Cu2ZnSiSe2Te2 (#42), neutral missing Zn atom, 32-atom supercell, referenced to the pure elements by DFT-PBEsol → E_form 0.95 eV
Sn5Ge4Si (Cm), neutral Si-on-Sn antisite (site 4 of 5), 30-atom cell, from the pure elements by DFT (r2SCAN) → E_form 0.31 eV
Hf3TiS2Se6 (#12), neutral missing Hf atom (next to 4 S and 2 Se), 36-atom supercell, referenced to the pure elements by r²SCAN+D3(BJ) → E_form 8.51 eV
Sn6Ge9Si (Cm), neutral Ge vacancy (site 9 of 9), 32-atom cell, from the pure elements by MACE-MPA-0 (machine-learned potential) (remark: doubtful: a label or description may not fit the structure that was computed) → E_form 1.32 eV